DFT results

Task: estimate the HSE result for the (001) surface of KNO2 (P21/c) (16.8 Å film).
Answer: electron affinity 1.68 eV